At the dielectric-dependent PBE0 level, GaN with an a-Sc0.9Y0.1O1.5 overlayer (remark: a learned potential made the glass) shows a calculated energy gap of the insulator of 5.959 eV.
At the HSE06 with r2SCAN's spin-orbit shift level, a MoSi2N4/HfNCl heterobilayer shows a calculated energy gap of the bottom layer of 3.373 eV and a calculated energy gap of the top layer of 2.396 eV.
According to r2SCAN+rVV10, Pbam PbZrO3(100) on P41212 SiO2(100) has a shortest distance across the interface of 1.59 Å.
At the r2SCAN with HSE06 band edges level, FeRe in contact with a-SiO2 (remark: a learned potential made the glass; doubtful) shows a barrier height Φ_Bp of 5.15 eV.
At the r2SCAN+rVV10 level, a film of Bi2S3(100) on Cu2HgGeS4(001) shows an interfacial work of separation of 0.38 J/m², a shortest distance across the interface of 2.28 Å and an interface dipole potential of -0.47 eV.
At the r2SCAN+rVV10 level, Ag(001)/In2O3(0001) (corundum structure) (remark: this method failed a lab check: a work of adhesion's change between two substrates) shows an interfacial work of separation of 1.23 J/m², a metal–substrate work of adhesion W_a (not exceeding 2σ_metal) of 1.23 J/m² and an angle of contact of 93 deg.
According to r2SCAN+rVV10, a film of 6H SiC(0001)B on CoCr2O4(111) has an interfacial work of separation of 3.35 J/m², a shortest distance across the interface of 1.82 Å and an interface dipole potential of 0.75 eV.
According to r2SCAN+rVV10, Pm-3m ScPt(110) on R-3m SrZrN2(10-14) has a shortest distance across the interface of 2.11 Å and an interface dipole potential of 1.66 eV.
According to DFT (r2SCAN), the amorphous SiO2/largely crystalline HfO2 stack with an Ba–Yb oxide layer, 75% Ba and 25% Yb (remark: a learned potential made the glass) has a ΔVt of -1.179 V, an increase in stack thickness of 2.938 Å and an energy difference ΔE per cation relative to the parent oxide crystal of -1.099 eV.
According to r2SCAN+rVV10 with HSE06 band edges, Pnnm RuSb2(101) on Fm-3m PbS(100) has a band offset VBM(film) − VBM(substrate) of 0.32 eV.
According to HSE06 with r2SCAN's spin-orbit shift, MoSi2N4 on GeSe has a calculated energy gap of the bottom layer of 1.819 eV and a calculated energy gap of the top layer of 2.396 eV.
At the r2SCAN with HSE06 band edges level, Mo5Si3 deposited on InAlP2(110) (remark: this method failed its lab check) shows a barrier height Φ_Bn of 0.95 eV and a barrier height Φ_Bp of 1.29 eV.
At the r2SCAN with HSE06 band edges level, Rh deposited on InAlAs2(001) (remark: this method failed a lab check: a barrier's change between two contacts on one III–V crystal; this method failed a lab check: a barrier's change between two nitrides or other such compounds on Si or Ge) shows a barrier height Φ_Bn of 0.82 eV and a barrier height Φ_Bp of 0.54 eV.
According to r2SCAN with HSE06 band edges, TaIr3 deposited on AlGaN2(0001) (remark: this method failed its lab check) has a barrier height Φ_Bn of 2.29 eV and a barrier height Φ_Bp of 1.89 eV.
At the r2SCAN+rVV10 level, Fm-3m PtSn2(111) on I4/mmm K2HgO2(001) (remark: this method failed a lab check: work of separation) shows an interfacial work of separation of 0.35 J/m².
Measurements on Ag on ZrO2 find a work of adhesion of 0.43 J/m² (liquid metal). According to r2SCAN+rVV10, Ag(001)/ZrO2(110) (polar orthorhombic hafnia structure) (remark: this method failed a lab check: a work of adhesion's change between two substrates) has an interfacial work of separation of 0.99 J/m², a metal–substrate work of adhesion W_a (not exceeding 2σ_metal) of 0.99 J/m² and an angle of contact of 104 deg.
At the r2SCAN+rVV10 with HSE06 band edges level, a MoxW1−xTe2 (x = 0.5)/WSSe heterobilayer (remark: this method failed a lab check: barrier for holes) shows a band offset VBM(bottom layer) − VBM(top layer) of -0.297 eV.
According to HSE06+SOC, a Hg0.4375Cd0.5625S0.6875Se0.3125/InAs heterostructure, coherently strained to (110)-oriented InAs (remark: this method failed a lab check: barrier for electrons) has a band offset CBM(second layer) − CBM(first layer) of 0.058 eV.
According to r2SCAN+rVV10, Fd-3m ZrW2(111) on Pm-3m LaPd3(111) has an interfacial work of separation of 4.34 J/m², a shortest distance across the interface of 2.78 Å and a contact potential difference Φ(film) − Φ(substrate) of 1.65 eV.
Measurements on the interface of GaAs with CdTe find a valence band offset of 0.21 eV (GaAs's edge is the higher, (110) face, crystalline CdTe on cleaved GaAs(110), photoemission) and a conduction band offset of 0.13 eV (GaAs's edge is the higher, (110) face, crystalline CdTe on cleaved GaAs(110), photoemission). According to r2SCAN+rVV10, a CdTe(110)/GaAs(110) heterostructure (remark: this method missed its lab check) has a band offset VBM(film) − VBM(substrate) of -0.38 eV and a band offset CBM(film) − CBM(substrate) of -0.37 eV.
At the r2SCAN+rVV10 with HSE06 band edges level, a RuSe2(100)/BiInO3(110) heterostructure shows a band offset VBM(film) − VBM(substrate) of 0.88 eV.
According to a dielectric-dependent hybrid+SOC, a KNbO3/PbHfO3 heterostructure, coherently strained to (001)-oriented PbHfO3 (remark: this method failed a lab check: barrier for electrons) has a band offset CBM(second layer) − CBM(first layer) of 1.284 eV.
At the r2SCAN+rVV10 with HSE06 band edges level, an AlAs(110)/CuAlSe2(110) heterostructure (remark: this method missed its lab check) shows a band offset CBM(film) − CBM(substrate) of -0.07 eV.
At the r2SCAN+rVV10 level, a film of ZnSnP2(100) on AlInAs2(001) [zincblende (100)], fit 3 shows a minimum film–substrate interatomic distance of 2.39 Å.